Simulation summary

DFT (r2SCAN) predicts that an ultrathin sheet of BiGe2SbS5 (remark: doubtful) has an electron affinity χ of 4.85 eV.
HSE06@PBE gives Ta2LiRbO6 in Amm2, No. 38 (-1% equibiaxial strain in (001)) a calculated electronic band gap of 4.32 eV.